PBEsol on r2SCAN geometries gives Pd on Ni's site in NiSi [Pnma] (remark: not checked against measurements) a solution energy (against bulk Pd and bulk Ni) of 0.22 eV.

TASK gives a Si dangling bond (backed by two N and one O) with As in place of the Si near the interface of SiO2 on Si3N4 (0.7 Å into the amorphous Si3N4 from interface 2) (remark: one site in one model; the same calculation in HSE06 missed its lab check) a transition level above valence band of amorphous Si3N4 (0/-1) of 1.90 eV and a transition level above valence band of amorphous Si3N4 (-1/-2) of 3.16 eV.

RPBE on rescaled rev-vdW-DF2 geometries gives inward diffusion of H at the Sc-terminated ScSi(010) surface (axes c < a < b, 1.7 H atoms/nm², from its most stable site up to 2.15 Å deep to that 2.15 to 4.3 Å deep) (remark: not checked against measurements; run without spin, though it may be magnetic) an overall barrier (without zero-point energy) of 0.26 eV.

r2SCAN on r2SCAN+rVV10 geometries predicts that a C atom (bonded to H and 2 C) of intact adsorbed hexafluoroacetylacetone (enol) on (100)-oriented Si0.5Ge0.5 with a bare surface (tilted dimers, p(2×2) superstructure) (coverage 0.82 per nm²) (remark: one random arrangement of the alloy; less sure, as electrons probably drifted into a level that the hole pulls down) has a Bader charge of C (with the core hole, counting its charge) of -1.21 e and an adsorbate's gain of Bader electrons with the core hole (which overstates the charge transfer) of 0.32.

HSE06 (relaxed in HSE06) gives interstitial H in amorphous In-Zn oxide (In:Zn = 2:1) (168-atom sample no. 8, Fermi level at the conduction band minimum, against ½H2) (remark: a learned potential made the glass; not checked against measurements; corrected for the glass's own relaxation) a formation energy at the most stable site (charge +1) of -1.55 eV.

r2SCAN meta-GGA predicts that an O atom (bonded to 1 In and 2 Zn; 2.74 Å from the defect) at an O vacancy holding one H (charge -1; as H on metal; the missing O was bonded to 1 In and 2 Ga; nearest metals Ga at 1.5 Å, Ga at 1.7 Å, In at 2.7 Å, Zn at 3.1 Å and In at 3.5 Å) in non-crystalline In–Ga–Zn oxide with [In]:[Ga]:[Zn] = 1:3:2 (remark: not checked against measurements; a learned potential made the glass; metals trap two of the electrons, and in HSE06 such forms are almost never as stable as charge +1; without the cell's charged background, about 0.2 eV higher per unit of positive charge; with the core hole its sign may differ) has an initial-state O 1s binding-energy shift (relative to its element's mean in the defect-free film) of -0.97 eV and an initial-state O 1s binding-energy shift (relative to the same atom without the defect) of -0.36 eV.

HISS gives the fluorine-on-oxygen substitutional defect in amorphous indium-gallium-zinc oxide (In:Ga:Zn molar ratio of 1:3:6) (at an O site originally bonded to Ga at 1.84 Å, Zn at 1.99 Å, Zn at 2.01 Å, Zn at 2.07 Å) (remark: a learned potential made the glass; not checked against measurements; one site in one model) a reaction energy of filling the O vacancy (negative if favourable) (from ½F2, charge 0 when empty and +1 when filled, Fermi level at the conduction band minimum) of -4.59 eV and a reaction energy of filling the O vacancy (negative if favourable) (from ½F2, charge +2 when empty and +1 when filled, Fermi level at the conduction band minimum) of -5.30 eV.

PBE0-D3(BJ) gives the gas-phase reaction InHCl2 → InHCl + Cl (remark: not checked against measurements) a bond dissociation enthalpy at 298 K of 378.3 kJ/mol and a reaction entropy at 298 K and 1 bar of 133 J/(mol K).